Computed values

We ran r2SCAN ΔSCF on HSE06 geometries on an As atom (bonded to 4 In at 2.61 to 2.89 Å; 1.9 Å into the InAs from the interface) in a stack of HfO2 on the In-terminated InAs(001) surface (remark: atoms' shifts narrowly missed their lab check; one small model of the interface) and found that its As 3d CLS vs. mean BE inside InAs is -0.13 eV.
When As on Si's site next to Ge on Si's site in diamond cubic Si (space group Fd-3m) (charge +1, atom: As with 3 Si at 2.41 to 2.42 Å and 1 Ge at 2.48 Å, part of the defect) is calculated with PBEsol ΔSCF on r2SCAN geometries (remark: such values missed their lab check; one k-point can split like atoms by about 0.3 eV), the ΔEB(As 3d) relative to As_Si (q = +1) is -0.05 eV.
We ran HSE06 ΔSCF on r2SCAN geometries on substitutional As on the Ge site neighboring a Ge-site vacancy (As_Ge–V_Ge) in rutile GeO2 (charge -3, atom: As with 6 O at 1.71 to 1.95 Å, part of the defect) (remark: such values missed their lab check) and found that its ΔEB(As 3d) relative to As_Ge (q = +1) is -1.79 eV.
We ran PBEsol ΔSCF on r2SCAN geometries on the O interstitial (O_i) in cubic GaAs (charge -2, atom: As with 4 Ga at 2.42 to 2.45 Å and 1 O at 2.97 Å, 3.0 Å from the defect) (remark: such values missed their lab check; one k-point can split like atoms by about 0.3 eV) and found that its binding-energy shift of the As 3d photoemission peak from its position in the defect-free material is -0.64 eV.
We ran HSE06 ΔSCF on an As atom (bonded to 1 H at 1.51 Å, 1 As at 2.45 Å and 2 Ga at 2.52 to 2.55 Å; 1.6 Å into the GaAs from the interface) in a stack of Al2O3 on the As-terminated GaAs(001) surface (remark: atoms' shifts narrowly missed their lab check; one small model of the interface) and found that its As 3d CLS vs. mean BE inside GaAs is 1.28 eV.
When substitutional As on the Si site neighboring an O-site vacancy (As_Si–V_O) in low quartz (SiO2) (charge -1, atom: As with 3 O at 1.82 to 2.06 Å and 1 Si at 2.60 Å, part of the defect) is calculated with HSE06 ΔSCF on r2SCAN geometries (remark: such values missed their lab check), the ΔEB(As 3d) relative to As_Si (q = +1) is -5.16 eV.
We ran r2SCAN ΔSCF on HSE06 geometries on an As atom (bonded to 4 Al at 2.46 Å; 7.8 Å into the AlAs from the interface) in a stack of coherent epitaxial film of AlAs on the (001) surface of GaAs (remark: atoms' shifts narrowly missed their lab check; one small model of the interface; includes this model's interface dipole) and found that its As 3d CLS vs. mean BE inside GaAs is -0.07 eV.
When an As atom (bonded to 2 Ga at 2.44 to 2.48 Å and 2 In at 2.60 to 2.64 Å; 2.1 Å into the In0.5Ga0.5As from the interface) in a stack of Al2O3 on In0.5Ga0.5As(001) (cation-term.) is calculated with PBEsol ΔSCF on HSE06 geometries (remark: atoms' shifts narrowly missed their lab check; one small model of the interface; the alloy is an ordered stand-in), the As 3d CLS vs. mean BE inside In0.5Ga0.5As is -0.27 eV, the initial-state (IS) term of the As 3d core-level shift (CLS) with the mean line inside the In0.5Ga0.5As set to zero is -0.31 eV and the ΔBE(As 3d) from final-state screening (vs. In0.5Ga0.5As interior average) is 0.04 eV.
We ran PBEsol ΔSCF on r2SCAN geometries on As on Si's site next to B on C's site in 4H-SiC (space group P63mc) (4H polytype, charge 0, on the C site with 4 Si at 1.89 Å and the Si site with 4 C at 1.89 to 1.90 Å, atom: As with 1 B at 1.93 Å and 3 C at 1.94 to 1.95 Å, part of the defect) (remark: such values missed their lab check) and found that its ΔEB(As 3d) relative to As_Si (q = +1) is -1.04 eV.
We ran r2SCAN ΔSCF on a substitutional Al impurity neighboring a substitutional As impurity (Al_Ge–As_Ge) in diamond-cubic Ge (at the measured lattice, charge 0, atom: As with 1 Al at 2.48 Å and 3 Ge at 2.48 Å, part of the defect) (remark: such values missed their lab check; one k-point can split like atoms by about 0.3 eV) and found that its ΔEB(As 3d) relative to As_Ge (q = +1) is -0.48 eV, its initial-state As 3d binding-energy shift with respect to the As_Ge defect with charge +1 is -0.56 eV and its As 3d XPS shift due to final-state effects (referenced to arsenic substituting for germanium in the +1 charge state) is 0.08 eV.
We ran r2SCAN ΔSCF on an Al-site vacancy (V_Al) in zinc-blende AlAs (charge -3, atom: As with 3 Al at 2.40 to 2.41 Å, 2.2 Å from the defect) (remark: such values missed their lab check; less sure, as charge may have moved towards the hole) and found that its binding-energy shift of the As 3d photoemission peak from its position in the defect-free material is -1.76 eV and its final-state term of the As 3d CLS (referenced to the defect-free bulk) is -0.06 eV.